First-principles data

With hybrid DFT (HSE06), we obtain for Rb$_2$PtS$_2$ (Immm) a computed band gap of 2.41 eV.

With hybrid DFT (HSE06), we obtain for LiInSn (P6$_3$mc) a computed band gap of 0.00 eV.